Task: estimate the r2SCAN result for Rh2H (P-4m2).
Answer: crystallographic density Dx 10.81 g cm⁻³, E_hull (compound itself excluded from the hull) 105 meV/atom, E_coh 4.31 eV atom⁻¹ and electronic DOS g(EF) 0.69 per eV per atom

Q: What does r2SCAN give for LiNdTi2O6 (Pmc21)?
A: The ε(0) is 35.5.
When Li0.5Nd0.5TiO3 (alloy) is measured, the static permittivity is 75 (ceramic, microwave frequency).

Task: estimate the r2SCAN result for Li2Hg2AlP3 (Imm2).
Answer: magnetic moment 0.00 μ_B/atom

Task: estimate the r2SCAN+D4 result for CuC4N3 (Pmn21).
Answer: frequency of the lowest Γ-point optical mode 18 1/cm and highest optical phonon frequency for q → 0 including the nonanalytic term 2293 1/cm